Relaxed structures from a DFT study of one Nb atom on free-standing monolayer 1H-MoSe2 with O in place of one Se of the upper face

They can include metastable forms and reference structures, such as a clean host or a free molecule. Learned potentials proposed many of the starting structures, and made any amorphous part.

A slab (Mo27NbOSe53, net moment 3 μB), relaxed in r2SCAN+rVV10:
82
Lattice="14.8664 8.5831 0 -14.8664 8.5831 0 0 0 17" pbc="T T F"
Se -0.029 0.454 6.247
Se 1.862 14.026 6.505
Se 1.694 3.134 6.585
Se 4.96 2.87 6.737
Se -1.721 2.989 6.689
Se -11.626 8.536 6.669
Se 5.076 14.195 6.72
Se -6.582 5.66 6.832
Se -3.328 5.732 6.822
Se 6.615 5.729 6.847
Se -0.021 5.846 6.756
Se 3.331 5.826 6.782
Se -8.27 8.536 6.768
Se -4.979 8.564 6.826
Se -1.681 8.615 6.843
Se 1.645 8.64 6.848
Se -6.615 11.419 6.841
Se 3.341 11.372 6.845
Se 4.997 8.6 6.865
Se 8.32 8.557 6.914
Se 6.654 11.383 6.867
Se 9.923 11.361 6.872
Se -0.087 11.454 6.907
Se -4.966 14.247 6.899
Se 11.603 8.438 6.964
Se -3.297 11.48 6.951
Se -1.462 14.445 7.316
Mo 0.86 15.885 7.724
Mo 1.582 1.244 8.159
Mo -1.497 1.118 8.32
Mo 0.002 3.902 8.346
Mo 3.393 15.099 8.308
Mo 3.3 3.874 8.379
Mo -8.27 6.631 8.449
Mo -9.971 9.515 8.357
Mo -3.292 3.811 8.472
Mo -4.973 6.656 8.489
Mo -1.668 6.694 8.471
Mo 1.648 6.708 8.455
Mo 4.955 6.69 8.496
Mo -6.661 9.492 8.468
Mo -3.354 9.494 8.516
Mo -0.028 9.533 8.53
Mo 3.327 9.527 8.525
Mo 1.643 12.318 8.463
Mo -8.301 12.368 8.461
Mo 4.989 12.376 8.487
Mo 8.286 12.357 8.522
Mo 8.241 6.635 8.552
Mo 6.644 9.51 8.552
Mo 9.983 9.492 8.562
Mo -5.033 12.357 8.573
Mo -1.679 12.348 8.701
Mo -3.473 15.071 8.725
O 0.136 0.292 9.268
Nb -0.885 15.706 9.518
Se -11.751 8.579 9.854
Se 1.489 14.42 9.911
Se 1.633 2.912 10.007
Se -1.559 2.889 10.073
Se -6.626 5.709 10.144
Se -3.303 5.71 10.136
Se 0 5.727 10.089
Se 3.285 5.716 10.106
Se -8.375 8.56 10.075
Se -9.993 11.389 10.051
Se 4.93 14.303 10.123
Se -4.899 2.842 10.179
Se 6.541 5.668 10.158
Se -5.029 8.54 10.152
Se -1.683 8.553 10.168
Se 1.65 8.564 10.16
Se 4.966 8.566 10.191
Se 8.305 8.556 10.212
Se 11.842 8.566 10.194
Se -3.415 11.305 10.227
Se -6.72 11.364 10.16
Se 0.054 11.398 10.227
Se 6.622 11.435 10.183
Se 3.311 11.458 10.157
Se 9.71 5.615 10.316
Se -2.071 13.922 10.753

A slab (Mo27NbOSe53, net moment 3 μB), relaxed in r2SCAN+rVV10:
82
Lattice="14.8664 8.5831 0 -14.8664 8.5831 0 0 0 17" pbc="T T F"
Se -0.004 0.341 6.264
Se 1.684 3.158 6.459
Se 1.776 14.101 6.541
Se -1.726 3.005 6.577
Se -11.589 8.54 6.584
Se 5.083 14.174 6.615
Se 4.964 2.867 6.662
Se -6.587 5.662 6.741
Se -3.343 5.754 6.721
Se 3.335 5.83 6.69
Se -0.031 5.873 6.653
Se -8.275 8.545 6.695
Se 6.626 5.717 6.78
Se 8.328 8.534 6.844
Se -4.991 8.585 6.756
Se -1.697 8.639 6.767
Se 4.999 8.595 6.777
Se 1.637 8.655 6.76
Se 9.917 11.347 6.782
Se -6.615 11.423 6.793
Se 3.315 11.387 6.761
Se 6.653 11.366 6.776
Se 11.606 8.422 6.891
Se -3.302 11.495 6.905
Se -0.105 11.47 6.86
Se -4.941 14.24 6.869
Se -1.444 14.445 7.333
Mo 1.032 15.98 7.988
Mo 1.553 1.3 8.051
Mo -1.546 1.161 8.224
Mo -0.007 3.925 8.237
Mo 3.433 15.036 8.236
Mo 3.286 3.873 8.281
Mo -9.985 9.512 8.273
Mo -3.302 3.831 8.365
Mo -8.278 6.625 8.359
Mo -4.982 6.664 8.399
Mo -1.681 6.706 8.375
Mo 1.644 6.716 8.356
Mo 4.956 6.685 8.411
Mo -6.675 9.489 8.409
Mo 3.329 9.528 8.435
Mo 1.64 12.295 8.422
Mo -8.316 12.361 8.403
Mo 4.988 12.36 8.399
Mo 8.283 12.353 8.426
Mo 8.238 6.623 8.497
Mo -3.368 9.501 8.455
Mo -0.033 9.531 8.457
Mo 6.646 9.499 8.467
Mo 9.99 9.484 8.49
Mo -5.038 12.351 8.535
Mo -1.694 12.325 8.675
Mo -3.466 15.071 8.711
O 0.048 0.349 9.23
Nb -0.867 15.681 9.51
Se -11.855 8.527 9.715
Se 1.605 2.941 9.911
Se 4.838 2.796 9.976
Se -1.575 2.933 9.97
Se -6.629 5.703 10.049
Se -3.313 5.718 10.039
Se -0.008 5.742 9.985
Se 3.274 5.715 10.008
Se -8.403 8.547 10
Se 1.537 14.336 9.996
Se -4.898 2.854 10.082
Se 6.525 5.665 10.093
Se -5.041 8.53 10.084
Se -1.689 8.545 10.09
Se 1.656 8.557 10.071
Se 4.965 8.561 10.103
Se 8.303 8.557 10.138
Se 11.84 8.586 10.134
Se -6.739 11.356 10.108
Se 3.327 11.435 10.087
Se 6.628 11.424 10.092
Se 4.959 14.269 10.05
Se -3.429 11.289 10.197
Se 0.051 11.366 10.18
Se 9.694 5.608 10.277
Se -2.076 13.914 10.736
